{"formula": "OsRuLaSi2", "sg": "I-4m2", "xc": "DFT-HSE06", "remark": "without LO-TO splitting", "highest optical phonon frequency at Γ [cm^-1]": 411}
{"formula": "HgCd4S4Te", "sg": "Cm", "xc": "SevenNet-0+D3(BJ) (machine-learned potential)", "remark": "without LO-TO splitting", "highest optical phonon frequency at Γ [cm^-1]": 274}
{"formula": "HfLi2K2Te4", "sg": "C2/m", "xc": "PET-OMAD-S+D3(BJ) (machine-learned potential)", "remark": "without LO-TO splitting", "highest optical phonon frequency at Γ [cm^-1]": 396}
{"formula": "C8H6N2S6", "sg": "P21/c", "xc": "PET-OMat-S+D3(BJ) (machine-learned potential)", "remark": "without LO-TO splitting", "highest optical phonon frequency at Γ [cm^-1]": 3096}